{"formula": "Ge3 La1 Y1", "sg": "Cmcm", "xc": "PET-MAD-S 1.6 (machine-learned potential)", "remark": "without LO-TO splitting", "ω_max(Γ) [cm⁻¹]": 209}
{"formula": "Sb4 Te3", "sg": "R-3m", "case": "antimony-site niobium (6-fold site), 1 in 28", "xc": "r²SCAN", "unit-cell parameter a [angstrom]": 4.294, "c-axis length [angstrom]": 43.73, "average of the 6 shortest interatomic distances from the doping site [angstrom]": 2.894, "ΔV/V (per-atom volumes) [%]": -0.313}
{"formula": "SrCaPdGa", "sg": "Amm2", "case": "(010) surface, 10.9 Å film", "xc": "r²SCAN", "electronic DOS in a window of about ±0.2 eV centered on the Fermi energy [states/eV per atom]": 0.626}
{"formula": "Au4 Ti1", "sg": "C2/m", "case": "gold-site lead, 1 in 24", "xc": "PET-OMat-S (machine-learned potential)", "substitutional energy [eV]": 1.56}